formula & symmetry & case & theory & result \\
\hline
tetragonal calcium squarate(110) surface & #141 & 9.7 Å slab & r²SCAN & IP 7.1 eV \\
rhombohedral SrPt$_{3}$ & #166 & neutral vacant platinum site (VPt) (site 2 of 3), 36-atom supercell & HSE03 & mean density of states in a window of roughly ±0.4 eV centred on E$_{F}$ 0.457 states/eV per atom \\